DFT results

| Formula | Symmetry | Theory | Atomic volume [Å^3/atom] |
|---|---|---|---|
| Ga2Pd13 | P-1 | DFT-r2SCAN | 14.8 |